Simulation summary

Formula & Symmetry & Functional & Result \\
\hline
rhombohedral NbSeI & No. 160 & r2SCAN+rVV10 & saturation magnetisation μ_0M_s 0.073 T \\
monoclinic Y$_{2}$AgGe & No. 11 & DFT-r2SCAN & saturation magnetisation μ_0M_s 0.10 T; spin polarization at the Fermi level 33 % \\
monoclinic MgCd$_{2}$NpO$_{6}$ & No. 14 & DFT-r2SCAN & saturation magnetisation μ_0M_s 0.095 T \\
orthorhombic Cu$_{2}$MnCr$_{3}$S$_{8}$ & No. 53 & DFT-r2SCAN & saturation magnetisation μ_0M_s 0.54 T; spin polarization at the Fermi level 80 % \\